- corundum (alumina), silicon substitutional on aluminum (Si_Al), charge 0, spin 1/2, about C3 symmetry: DD-PBE0 on HSE06 geometries (remark: this charge is never the stable one) total spin population on the Al atoms 0.03 electrons, total spin population on the O atoms 0.45 electrons, total spin population on the Si atoms 0.52 electrons
- Si2N2O (space group Cmc21), Al on Si's site next to interstitial H, charge +1, spin 1/2, about C1 symmetry: HSE06 hybrid DFT total spin population on the Al atoms 0.00 electrons, total spin population on the H atoms 0.00 electrons, total spin population on the N atoms 0.93 electrons, total spin population on the O atoms 0.08 electrons, total spin population on the Si atoms -0.01 electrons
- wurtzite aluminum nitride, native nitrogen interstitial (Nᵢ), charge +1, spin 1, about Cs symmetry: DD-PBE0 on HSE06 geometries total spin population on the Al atoms 0.14 electrons, total spin population on the N atoms 1.86 electrons
- quartz (silica) (space group P3₂21), nitrogen-aluminum pair (N_O–Al_Si), charge +1, spin 1/2, about C1 symmetry: PBEsol on HSE06 geometries total spin population on the Al atoms 0.00 electrons, total spin population on the N atoms 0.61 electrons, total spin population on the O atoms 0.37 electrons, total spin population on the Si atoms 0.02 electrons
- cubic diamond (carbon), aluminum at a substitutional site (Al_C), charge +1, spin 1, about C3v symmetry: HSE06 hybrid DFT (remark: probably depends on the cell's size) total spin population on the Al atoms 0.11 electrons, total spin population on the C atoms 1.89 electrons
- c-silicon, boron-aluminum pair (B_Si–Al_Si), charge -1, spin 1/2, about C3v symmetry: r2SCAN on HSE06 geometries (remark: probably depends on the cell's size) total spin population on the Al atoms 0.08 electrons, total spin population on the B atoms 0.20 electrons, total spin population on the Si atoms 0.72 electrons
- m-hafnium oxide, fluorine-aluminum pair (Fᵢ–Al_Hf), charge -1, spin 1/2, about C1 symmetry: r2SCAN on HSE06 geometries (remark: this charge is never the stable one) total spin population on the Al atoms 0.00 electrons, total spin population on the F atoms 0.00 electrons, total spin population on the Hf atoms -0.03 electrons, total spin population on the O atoms 1.03 electrons
- InGaZnO4 (space group P2/m), Al on Ga's site next to N on O's site, Ga and Zn ordered in rows, charge +2, spin 1/2, on the O site with 2 Ga and 2 Zn at a mean 1.99 Å, about Cs symmetry: HSE06 hybrid DFT total spin population on the Al atoms 0.00 electrons, total spin population on the Ga atoms 0.00 electrons, total spin population on the In atoms 0.00 electrons, total spin population on the N atoms 0.52 electrons, total spin population on the O atoms 0.41 electrons, total spin population on the Zn atoms 0.07 electrons